Simulation summary

DFT-HSE06 predicts that Hg2SnPbAs4 in I-42m (on the lattice of Hg2SnGeAs4) has a calculated energy gap of 0.00 eV.
DFT-HSE06 gives BaCaMg<sub>4</sub>Sb<sub>2</sub>Bi<sub>2</sub> in #8 a calculated energy gap of 1.28 eV.
SCAN gives Zr<sub>4</sub>S<sub>3</sub>Se<sub>2</sub>Te<sub>3</sub> in #156 (remark: doubtful: it includes the strain energy of another functional's geometry) a formation enthalpy of -1.24 eV/atom.
PET-OMat-S (machine-learned potential) predicts that Li<sub>2</sub>Ta<sub>2</sub>SeS<sub>3</sub> in #156 (remark: without LO-TO splitting) has a top zone-centre optical mode of 365 cm⁻¹.
PET-OMAD-S (machine-learned potential) gives MoSi2-type Ti2Pd in I4/mmm (-2.25% uniaxial strain along [100], other dimensions held) (remark: without LO-TO splitting) a top zone-centre optical mode of 322 cm⁻¹.
PET-MAD-S 1.6 (machine-learned potential) predicts that Cd<sub>2</sub>Zn<sub>3</sub>STe<sub>4</sub> in #160 has a cell volume per atom of 29.2 Å³ per atom.
BEEF-vdW gives YInSe<sub>2</sub> in #160 a formation enthalpy of -1.34 eV/atom.
MACE-MPA-0+D3(BJ) (machine-learned potential) predicts that SrCd<sub>2</sub>O<sub>3</sub> in #71 has a bulk modulus of 96 GPa.
evGW0@PBEsol gives SbSeCl in #12 a calculated energy gap of 1.58 eV.
MACE-MPA-0 (machine-learned potential) gives Ga5N2P2As in R3m a lowest optical phonon frequency at Γ (imaginary shown as negative) of 50.10 cm⁻¹.
DFT-HSE06 predicts that LuSc<sub>3</sub>In<sub>4</sub> in #139 has a bulk modulus of 70 GPa.
DFT-HSE06 predicts that Cd<sub>3</sub>Sc<sub>3</sub>As<sub>3</sub>SeS<sub>2</sub> in #8 has a calculated energy gap of 2.28 eV.
rVV10 gives Y<sub>2</sub>SeSCl<sub>2</sub> in #25 a cell volume per atom of 27.8 Å³ per atom.
AK13 gives PbZnSSe in #186 a direction-averaged optical dielectric constant of 5.709 and a long-wavelength refractive index n<sub>∞</sub> averaged over polarisation directions of 2.389.
HSEsol predicts that BaIn<sub>2</sub>H<sub>2</sub> in #164 has a bulk modulus of 40 GPa.
SOGGA predicts that Sc<sub>3</sub>GaN in #194 has a calculated energy gap of 0.00 eV.